PbGe3O8 (space group Immm, #71) by vdW-DF-C09 → computed smallest valence-to-conduction band gap at the same k-point 0.219 eV
TiPt2Al5 (space group I4/mmm, #139), +2.4% uniaxial strain parallel to [100] by EAM (force field) → strain energy 2.396 meV per atom, applied uniaxial stress (σ > 0 for tension) 2.024 GPa
Ca3RhCu (space group P21/m), -1.6% biaxial strain in the (100) plane by PBEsol+DMFT → long-time d-shell moment in the paramagnet (maximum over sites) 0.008 Bohr magnetons, max. instantaneous d moment 0.873 Bohr magnetons, quasiparticle mass renormalisation 1.011
Cs2PtIClBr2 (space group Pm, #6) by PET-OMat-S (machine-learned potential) → Hill-averaged shear modulus GH 4.51 GPa, modulus of elasticity (Hill average) 11.29 GPa, isotropic Poisson ratio (VRH) 0.252, longitudinal wave speed cL in a polycrystal 1.818 km/s, polycrystalline shear wave velocity 1.048 km/s, ΘD (elastic) 97.24 K
ordered Mo0.25W0.75Te2 (space group Imm2, #44), under biaxial strain of +1% in the (010) plane by r2SCAN+rVV10 → cell parameter a 3.582 Å, unit-cell edge length b 28.31 Å, lattice constant c 6.204 Å, density 8.808 g/cc, mean nearest-neighbor separation 2.732 Å, shortest W–X distance (X in the first shell) 2.730 Å
Hf2N2Se (space group P63/mmc, #194), (0001) plane strained biaxially by +1.6%, remaining dimensions unchanged by PET-OMat-S (machine-learned potential) → strain energy 9.666 meV per atom, ⟨σ∥⟩ (tension positive) 6.193 GPa
Tl4MnSnF12 (space group R-3m, #166), under an applied pressure of 6 GPa by vdW-DF-cx → computed E_gap 1.46 eV
Cu2CrS4 (space group I-42m, #121) by r2SCAN+rVV10 → electron band mass 1.56 m_e
Cd8S6TeSe (space group Pm, #6), cell parameters taken from Hg8S6TeSe by mBJ → hole conductivity effective mass (directional harmonic mean) 0.628 m_e
Ag2MgSnSe2Te2 (space group C2, #5) by LDA (remark: doubtful: it includes the strain energy of another functional's geometry) → E_form -0.31 eV/atom
In2TeSe (space group Fmmm), -1.5% biaxial strain in the (010) plane by r²SCAN (remark: doubtful: the gap is so narrow that the bands may be crossed or inverted) → computed smallest valence-to-conduction band gap at the same k-point 0.058 eV
RuOCl2 (space group Immm) by r2SCAN+rVV10 → N(E) within ~0.2 eV of EF 0.240 states/eV per atom, mean Fermi speed 7.349 10⁵ m/s
GeBiSe (space group C2/m) by r2SCAN+D3(BJ) → density 6.734 g/cc, mean nearest-neighbor separation 2.521 Å, cell parameter a 11.68 Å, unit-cell edge length b 4.286 Å, lattice constant c 7.106 Å, lattice parameter β (conventional cell) 90.12 deg
Co2FeSi (space group Fm-3m, #225) by LDA → magnetic moment per atom 1.26 Bohr magnetons per atom; vs measured: saturation moment per atom 1.5 μB (L2_1, 5 K, bulk, prepared at 1000 C)
Pt2Ga2Sn (space group P-3m1, #164) by HSE12 → average volume per atom 18.0 Å3/atom
FePd2Mn5 (space group I4/mmm), at 1.5 GPa by GGA-PBEsol (remark: doubtful) → average volume per atom 11.7 Å3/atom